Simulation summary

Within LDA on PBEsol geometries, aluminum atoms randomly occupying ruthenium lattice sites in cubic ruthenium monoaluminide [#221] (Ru-site fraction 12%, overall site fraction 6.1/100) is found to have a DOS at E_F of 0.55 states/(eV atom).
A Sn-on-Mo substitution in 3R-molybdenum(IV) sulfide was studied in DFT-HSE06, where its highest thermodynamically stable charge state equals 0.00 e and its lowest charge state that is stable equals -2 e.
Interstitial Li in bixbyite In2O3 [Ia-3] (charge +1, no free-carrier scattering, 1e20 defects/cm³) was studied in HSE06 (partly with r2SCAN force constants) + T-matrix and Boltzmann transport (remark: the same calculation in r2SCAN missed its lab check on dopants that give free carriers; the defect's scattering is probably a little low), where its phonon heat conductivity at a temperature of 200 K equals 19.8 W/(m·K), its phonon heat conductivity at a temperature of 400 K equals 8.84 W/(m·K) and its phonon heat conductivity at a temperature of 600 K equals 6.00 W/(m·K).
(Mg, Ti)-codoped w-AlN with Mg on 25% and Ti on 25% of cation sites (zero external stress, random alloy modelled by one Al24Mg12Ti12N48 SQS) was studied in DFT-HSE06 (remark: the same calculation in r2SCAN+rVV10 missed its lab check), where its thickness-mode electromechanical coupling coefficient kt² equals 14.9 %.
h-BN-like AlN with 8.33% In substitution on the cation sublattice, layers constrained to be planar (on a wurtzite-phase (0001) template at 0% epitaxial strain, single quasirandom Al44In4N48 supercell) was studied in DFT-PBEsol (remark: not checked against measurements), where its a-axis length equals 3.146 Å and its unit-cell parameter c equals 4.526 Å.
The reaction HfCp(OMe)3 → Hf(C5H5)(OMe)2* + OMe* (HfCp(OMe)3 = (cyclopentadienyl)trimethoxohafnium) on wurtzite-type CoO(0001) surface with a bridging OH coverage of 5.7 nm⁻² (model of the native oxide of Co) (A = 1.40 nm² per cell) was studied in optB88-vdW//r2SCAN+rVV10 (remark: r2SCAN+rVV10 missed its lab check on barriers; other bonds change too; the saddle may be that of another motion; this method nearly closes the oxide's gap), where its transition-state energy relative to the separated reactants equals -1.92 eV.
A substitutional B impurity next to a vacancy in elemental silicon (charge -1, spin 1, about C3v symmetry, nucleus: Si with 3 Si at 2.36 to 2.37 Å, with the most spin, mean of 3 alike) was studied in DFT-HSE06 (remark: the isotropic part lacks core polarization), where its isotropic hyperfine interaction with the ²⁹Si nucleus equals -242 MHz and its anisotropic part b of the silicon-29 hyperfine interaction (where A∥ = a + 2b) equals -18.8 MHz.
an extra Co atom in fluorosilicate glass (SiOF) with 7% F (charge +1, mean over cells) was studied in r2SCAN+rVV10 on r2SCAN geometries (remark: not checked against measurements; the glass is a bond-switching model), where its energy barrier to migrate 10 Å from the most stable site equals 0.55 eV.
Within r2SCAN+rVV10, an S atom (in C2H5S; bonded to C, and to 3 Rh of the surface) of reacted EtSH (split into C2H5S (on Rh) and H (on Rh)) on bare Rh(111) (coverage 1.01 per nm²) (remark: other products may be lower) is found to have an internuclear distance of the sulfur-carbon bond of 1.84 Å, a distance from S to the nearest surface Rh atom of 2.21 Å, a d_max(S–Rh) to the surface of 2.23 Å and a z coordinate relative to the highest non-hydrogen atom of the slab without adsorbate of 1.6 Å.
holes self-trapped as a peroxide in the +2 charge state in amorphous indium gallium oxide (In:Ga atomic ratio 1:2) (located within a few Å of an O atom contributing to the VBM, whose bonds were originally 1.87 Å to Ga and 2.02 and 2.05 Å to In) was studied in DFT-HSE06 (remark: a learned potential made the glass; not checked against measurements, and a related check on crystals missed; one site in one model), where its (0/+2) transition level below the conduction band equals 1.50 eV and its (0/+2) transition level above the valence band equals 1.26 eV.
the aqueous cleavage of the As-O bond of As(OH)2-OAs(OH)2 (a cluster model of the native oxide of a III-V compound of As) by acid hydrolysis with H3O⁺ (3 added explicit waters, c(etchant) = 1 mol/L, along the associative path) was studied in B3LYP-D4/C-PCM (remark: this method missed its lab check; probably too high, as the hydronium must stay beside the bond), where its Gibbs free energy increase at 25 °C between the two points that define the ωB97M-V barrier equals 46.2 kJ mol⁻¹.
Within HSE06 ΔSCF on r2SCAN+rVV10 geometries, an N atom (in C4H14N3Sn; bonded to 2 C and Sn; one of 2 alike) of the adsorbed product of the step O-Sn(NMe2)3* + NH3 → O-Sn(NH2)(NMe2)2* + HNMe2 (earlier: Sn(NMe2)4 binds at O-H and loses NMe2 as HNMe2) on α-cristobalite SiO2(101) slab with single (Q3) silanols at a coverage of 4.9 nm⁻² (surface concentration Γ = 0.61 nm⁻²) (remark: not checked against measurements; the product may have lower forms) is found to have a N 1s binding energy shift with respect to N bound to 2 C and one Sn in gas-phase TDMASn of 0.80 eV.
h-BN-like GaN with 16.7% B substitution on the cation sublattice, layers constrained to be planar (on a wurtzite-phase (0001) template at -2% epitaxial strain, single quasirandom Ga40B8N48 supercell) was studied in DFT (LDA) (remark: not checked against measurements), where its ΔE relative to the wurtzite film equals 481.2 meV per formula unit.
gaseous MoCl2(NCMe) (name: (acetonitrile)dichloromolybdenum) was studied in ωB97M-V without VV10//ωB97X-D3(BJ), where its magnitude of the dipole moment equals 3.01 D.
a single Au adatom at an A step (with a square microfacet) of Ni(111) was studied in transition-state theory on RPBE (remark: the same calculation in r2SCAN+rVV10 missed its lab check on barriers), where its Γ_hop per path for step descent at 25 °C equals 8.4e+06 s⁻¹, its Γ_hop per path for step descent at 100 °C equals 8.8e+07 s⁻¹, its Γ_hop per path for step descent at 250 °C equals 1.3e+09 s⁻¹ and its Γ_hop per path for step descent at 400 °C equals 5.6e+09 s⁻¹.
A Zr atom (in C8H25N4Zr; bonded to 4 N, and to 2 O of the surface) of reacted Zr(NMe2)4 (turned into C8H25N4Zr (with H from the slab, on Ga and O)) on non-crystalline InGaZnO4 carrying 6.9 OH per nm² of surface (surface concentration Γ = 0.86 nm⁻²) was studied in r2SCAN on r2SCAN+rVV10 geometries (remark: one small patch, and a learned potential made the glass; the surface is metastable, as it has a lower form; other products may be lower), where its atoms-in-molecules (AIM) charge on Zr in the ground state equals 2.50 e, its Bader atomic charge q(Zr) in the core-hole final state, hole charge counted equals 2.44 e and its Bader electrons gained by the adsorbate upon core-hole creation (overestimates the charge transfer) equals 0.35.
Within ωB97M-V//r2SCAN+rVV10, the reaction O-H* + HfCl4 → O-HfCl3* + HCl (first ligand exchange) on AlN(10-10) passivated with OH on Al and H on N, one on each top-layer atom (A = 0.93 nm² per surface cell) (remark: not checked against measurements; other bonds change too) is found to have a reaction energy with both reactants and products at infinite separation of -1.22 eV.
the reaction SiBr3Cl* → SiBr3* + Cl* on Si-terminated tetragonal MoSi2(112) was studied in harmonic transition-state theory on r2SCAN+rVV10//rev-vdW-DF2 (remark: the same calculation in rev-vdW-DF2 missed its lab check on barriers), where its 200 °C forward rate constant, log10(k/s⁻¹) equals 4.6, its 300 °C forward rate constant, log10(k/s⁻¹) equals 6.2, its 400 °C forward rate constant, log10(k/s⁻¹) equals 7.3, its log10(k_rev/s⁻¹) at 300 °C, per site at unit coverages equals -8.3 and its log10 of the reactive sticking probability at 300 °C equals -6.4.
the Ta(NH)I3*-to-Ta(HI)NI2* step on an ε-TaN(10-11) slab terminated by N atoms was studied in harmonic transition-state theory on rev-vdW-DF2 (remark: this method missed its lab check on barriers; only an estimate, as no saddle converged; a reactant or product has no intact minimum), where its log10 k_r (s⁻¹) for the reverse reaction at 300 °C equals 12.4.
Ru substituting for one Sc atom in the outermost atomic layer of Sc-terminated ScSi(010) (axes c < a < b) was studied in RPBE on rescaled rev-vdW-DF2 geometries (remark: the same calculation in rev-vdW-DF2 missed its lab check on pure metals; reference state: run without spin, though it may be magnetic), where its solute segregation energy (zero at the corresponding site 4.8 Å deep, negative where this site is more stable) equals -0.50 eV.
Within RPBE//rev-vdW-DF2, dissociation of adsorbed Ru(cyclo[CCHCHCHCHCH]) into Ru* and cyclo[CCHCHCHCHCH]* on Ru(10-15) (remark: this method puts whole depositions too far uphill) is found to have a Δ_rE for separately adsorbed species of 0.08 eV.
Within r2SCAN (VASP), N_Si at a single Shockley stacking fault (1SSF) of type (3,1) on (0001) in hexagonal carborundum [#186] (4H, Zhdanov sequence towards the Si face, q = +1) (remark: not checked against measurements; uncertain by about 0.005 eV from the potential step across the fault) is found to have an energy change on moving the guest from a bulk cubic site on its lower-energy side of the polar fault to the site nearest the fault plane (negative if bound) of 0.065 eV and an energy change on moving the guest from a bulk cubic site on its lower-energy side of the polar fault to the lowest-energy site near the fault (negative if bound) of -0.012 eV.
Within rev-vdW-DF2, the band of the antisymmetric Zn-F stretch of F bonded to three Zn (mixed with the skeletal bend at Zn bonded to four F and O; skeletal bend at Zn bonded to two F and two O; 12 modes per cell) on fluorinated wurtzite ZnO(10-10), with 11.9 F per nm² (in-plane cell area of 1.3 nm²) (remark: not checked against measurements; less sure, as it couples to atoms that were held) is found to have a per-cell infrared absorption intensity for light polarized normal to the surface of 21 km/mol.
Titanium impurity atoms dissolved in cubic molybdenum [#229] was studied in PBEsol on r2SCAN geometries (remark: the same calculation in r2SCAN missed its lab check on differences between solutes), where its equilibrium activation enthalpy of vacancy-assisted diffusion, with its most stable site as the zero of energy equals 4.38 eV.